With HSE06 on r2SCAN geometries, we obtain for an O atom (bonded to 1 In, 1 Ga and 1 Zn; 3.10 Å from the defect) at an O vacancy (charge 0; the missing O was bonded to 2 In and 2 Ga; nearest metals Ga at 1.7 Å, In at 1.8 Å, In at 2.4 Å, Ga at 2.5 Å and In at 3.3 Å) in amorphous InGaZnO4 of low density (5.53 g/cm³) (remark: such values missed their lab check; a learned potential made the glass) a ¹⁷O C_Q of -5.02 MHz.